Computed values

We ran ωB97M-V//r²SCAN+rVV10 on the reaction Hf(NMe2)2* + F* + HNMe2(g) → Hf(NMe2)3* + HF(g) at a top Hf atom (originally bonded to 5 F and 1 O) on a-HfO2 with an areal fluorine density of 6.7×10¹⁴ cm⁻² (A = 1.19 nm² per surface cell) (remark: not checked against measurements; one patch of a glass that a learned potential made; the surface is metastable, as it has a lower form) and found that its ΔE_rxn for the ligand-uptake step is 1.30 eV.